Calculated properties

Ge (Fd-3m), ordered alloy with Al on 1 of 16 Ge sites, neutral Ge15Al cell of symmetry F-43m, in tension along [111], other stresses relaxed / DFT-PBEsol / Cauchy stress at 15% tensile strain 13.1 GPa / Cauchy stress at 16.2% tensile strain 13.4 GPa / Cauchy stress at 17.5% tensile strain 13.7 GPa / Cauchy stress at 20% tensile strain 13.5 GPa / Cauchy stress at 22.5% tensile strain 13.1 GPa